compound  case  functional  remark  vertical absorption energy for exciting an electron from the defect at charge -3 to the conduction band [eV]  vertical emission energy for radiative hole capture at charge state -3 [eV]
corundum (Al2O3)  point defect Si_{Al}, total magnetization (μB): 1 for q = -2, 0 for q = -3  DFT-r2SCAN  one charge would lose its carrier to a band; such energies were too low in their lab check  2.56  4.59